Task: estimate the HSE06 result for Ba3Cu [Cmmm] (using the Ba3Ni cell parameters).
Answer: density of states within about 0.2 eV of the Fermi level 1.092 states/eV per atom and mean Fermi velocity 2.602 10⁵ m/s

Q: What does LDA give for Mn2RuAuSb2 [P-4m2] (+2% [110] uniaxial strain)?
A: The density of states within about 0.2 eV of the Fermi level is 0.457 states/eV per atom, the spin polarisation near the Fermi level is 75.46 %, the largest spin moment on one atom is 3.513 μB, the energy relative to the unstrained cell is 1.585 meV/atom and the uniaxial stress, positive in tension is 1.334 GPa.

Q: What does MVS give for YSn2 [Cmcm] (ε_biax = +2.4% in the (001) plane)?
A: The density of states within about 0.2 eV of the Fermi level is 0.414 states/eV per atom.

Q: What does GFN1-xTB (tight binding) give for 3R-NbS2 [R3m] (at 1 GPa) (remark: doubtful: it relaxed to a cell whose proportions differ from the given one's by over 8%)?
A: The density of states within about 0.2 eV of the Fermi level is 1.370 states/eV per atom and the mean Fermi velocity is 1.200 10⁵ m/s.

Q: What does OFR2 give for CrPt7 [I4/mmm]?
A: The density of states within about 0.2 eV of the Fermi level is 1.374 states/eV per atom, the spin polarisation near the Fermi level is 34.38 % and the largest spin moment on one atom is 2.817 μB.

Q: What does vdW-DF-cx give for Y2CrMoCSi2 [Cm]?
A: The density of states within about 0.2 eV of the Fermi level is 0.357 states/eV per atom.

Q: What does r²SCAN give for Ni3C2 [P4/mbm] (at 6 GPa)?
A: The density of states within about 0.2 eV of the Fermi level is 0.649 states/eV per atom.

Q: What does OFR2 give for MoRu2Ni [P4/mmm]?
A: The density of states within about 0.2 eV of the Fermi level is 0.672 states/eV per atom and the mean Fermi velocity is 4.555 10⁵ m/s.

Q: What does LDA give for Rh4AuIn3 [P4/mmm]?
A: The density of states within about 0.2 eV of the Fermi level is 0.571 states/eV per atom.

Task: estimate the WC result for Ca2Pd3As [R-3m] (using the Ca2Ni3As cell parameters).
Answer: density of states within about 0.2 eV of the Fermi level 0.408 states/eV per atom

Q: What does HSE06 give for NaMnAs [P4/nmm] (at 4.5 GPa) (remark: doubtful: it relaxed to a cell whose proportions differ from the given one's by over 8%)?
A: The density of states within about 0.2 eV of the Fermi level is 0.147 states/eV per atom, the spin polarisation near the Fermi level is 0.51 %, the shear modulus (Hill average) is 25.21 GPa, the Young's modulus (Hill average) is 65.26 GPa, the elastic constant C11 is 93.50 GPa and the elastic constant C12 is 23.94 GPa.

Q: What does r²SCAN give for Cu2Zn2SSe3 [Cmmm]?
A: The density of states within about 0.2 eV of the Fermi level is 0.341 states/eV per atom.

Task: estimate the LAK result for TiCoSi [P-62m].
Answer: density of states within about 0.2 eV of the Fermi level 0.623 states/eV per atom

Task: estimate the r²SCAN result for LuNiGa5 [P4/mmm] (+4.5% biaxial strain in the (001) plane).
Answer: density of states within about 0.2 eV of the Fermi level 0.372 states/eV per atom, energy relative to the unstrained cell 33.45 meV/atom and mean in-plane stress, positive in tension 6.651 GPa

Task: estimate the PBEsol result for ZrRh4Ga3 [R-3m] (ε_biax = +1% in the (0001) plane).
Answer: density of states within about 0.2 eV of the Fermi level 0.585 states/eV per atom, energy relative to the unstrained cell 2.480 meV/atom and mean in-plane stress, positive in tension 3.069 GPa

Task: estimate the rSCAN result for SrAl2SnO6 [P4/mmm].
Answer: density of states within about 0.2 eV of the Fermi level 0.177 states/eV per atom